| Compound | Space group | System | Method | Remark | Result |
|---|---|---|---|---|---|
| PtAlSi | F$\bar{4}$3m | - | SG4 | - | single-crystal elastic constant C44 52.94 GPa; polycrystalline Poisson's ratio ν (Hill average) 0.390; aggregate compressional wave velocity V$_P$ 5.019 km s⁻¹; aggregate shear-wave velocity V$_S$ 2.135 km s⁻¹; Debye temperature from elastic constants 284.4 K |
| Cr$_3$N$_2$ | R$\bar{3}$m | under uniaxial strain of -2.4% in the [1$\bar{1}$00] direction | HSE06 | - | DOS near E$_F$ (about ±0.2 eV) 0.433 states/eV per atom; E$_{strain}$ 8.534 meV/atom; uniaxial tensile stress (negative in compression) -13.81 GPa |
| Pt$_2$AgAu$_5$ | I4/mmm | under uniaxial strain of -1% in the [110] direction | PET-OMAD-S (machine-learned potential) | without LO-TO splitting | maximum zone-center phonon frequency (no LO-TO splitting) 177 cm-1 |
| ordered Ge$_{0.5}$Si$_{0.5}$C | P$\bar{6}$m2 | under an applied pressure of 1.5 GPa | PET-OMAD-S+D3(BJ) (machine-learned potential) | - | atomic volume 13.4 Å3/atom |
| ordered Mg$_{0.2}$Zn$_{0.8}$Te$_{0.6}$Se$_{0.4}$ | P1 | - | PBEsol | - | enthalpy of formation -0.58 eV atom⁻¹ |
| BaGa$_3$Mg | I4mm | - | HISS | - | calculated band gap 0.00 eV |
| C54 TiSi$_2$ | - | under uniaxial strain of -1.2% in the [100] direction | MACE-MPA-0 (machine-learned potential) | without LO-TO splitting | maximum zone-center phonon frequency (no LO-TO splitting) 386 cm-1 |
| NbVRe$_2$ | Fm$\bar{3}$m | - | r2SCAN | doubtful: two programs disagree under PBEsol | λ$_{ep}$ 0.186 |
| AsSeCl | P3m1 | - | PET-MAD-S 1.6+D3(BJ) (machine-learned potential) | without LO-TO splitting | maximum zone-center phonon frequency (no LO-TO splitting) 279 cm-1 |
| ZrCoZn | Cmcm | +1.6% uniaxial strain along [001] | r2SCAN | without LO-TO splitting | maximum zone-center phonon frequency (no LO-TO splitting) 251 cm-1 |
| Ba2GeTe4 | P21/m | - | DD-r²SCANH | - | calculated band gap 1.54 eV |
| Ag$_3$O | P$\bar{3}$1m | - | MS-B86bl | doubtful: it includes the strain energy of another functional's geometry | enthalpy of formation 0.03 eV atom⁻¹ |
| Ti$_3$Cu$_4$ | I4/mmm | - | WC | - | magnetic moment 0.05 μB/atom |
| MnInGaTe$_4$ | I$\bar{4}$ | - | PBEsol | not the ground state; without LO-TO splitting | maximum zone-center phonon frequency (no LO-TO splitting) 204 cm-1 |
| CuAuSn8 | C222 | - | HSE06 | - | atomic volume 24.6 Å3/atom |
| Rb2NaIrF6 | Fm-3m | - | PBEsol | without LO-TO splitting | maximum zone-center phonon frequency (no LO-TO splitting) 561 cm-1 |